DFT-r2SCAN gives K₂BeSi₄O₁₀ (P2₁/c, #14) a ΔHf of -2.9 eV/atom.
DFT-r2SCAN gives Sr₂Au (Pnma, #62) a ΔHf of -0.6 eV/atom.
DFT-r2SCAN predicts that In7Al (Fm-3m) has a ΔHf of 0.1 eV/atom.
DFT-r2SCAN gives NbAsTe (Immm, #71) a ΔHf of -0.5 eV/atom.
DFT-r2SCAN gives Y₅Si₃ (P6₃/mcm, #193) a ΔHf of -0.8 eV/atom.
DFT-r2SCAN predicts that TlBi₂PuO₈ (C2/m, #12) has a ΔHf of -1.5 eV/atom.
DFT-r2SCAN predicts that TiFe₄Zn (F4̄3m, #216) has a ΔHf of 0.0 eV/atom.
DFT-r2SCAN gives Sc5PdGa2 (I4/mcm) a ΔHf of -0.6 eV/atom.